Computed values

Cu4ZnSn (F-43m, no. 216) by DFT-PBEsol -> formation energy 0.00 eV per atom
ZnVAlO4 (Imma, no. 74) by DFT-PBEsol -> formation energy -2.37 eV per atom
PtCu2In (I-4m2, no. 119) by AM05 -> formation energy -0.19 eV per atom
ZrMoGe2Sb2 (P4mm, no. 99) by rSCAN -> formation energy -0.34 eV per atom
PbZn2CdSe2Te2 (Cm, no. 8) by DFT (LDA) -> formation energy -0.38 eV per atom
KRhSe2 (P-3m1, no. 164) by DFT-PBEsol -> formation energy -0.73 eV per atom
V5RuGa2 (P-4m2, no. 115) by BEEF-vdW -> formation energy -0.29 eV per atom
LaPdP (P-6m2, no. 187) by DFT-PBEsol -> formation energy -1.33 eV per atom
Nb3MoS5Se3 (P3m1, no. 156) by rVV10 -> formation energy -0.95 eV per atom
Cs2SbOF5 (I4mm) by DFT (LDA) -> formation energy -2.49 eV per atom
ordered Na1.5Li0.5SnO3 (P1, no. 1) by MS0 (remark: doubtful: it includes the strain energy of another functional's geometry) -> formation energy -1.84 eV per atom
YAlTe3 (P2_1/m, no. 11) by DFT (LDA) -> formation energy -0.83 eV per atom
IrCo4 (I4/m, no. 87) by DFT-r2SCAN -> formation energy 0.00 eV per atom
La2MnCo3Ge4 (C222, no. 21) by PET-OMat-S (machine-learned potential) -> formation energy -0.56 eV per atom
Sr2Ca2As2S (I4/mmm, no. 139) by DFT-PBEsol -> formation energy -1.30 eV per atom
Pt5Zn (Cmmm, no. 65) by DFT-HSE06 -> formation energy -0.33 eV per atom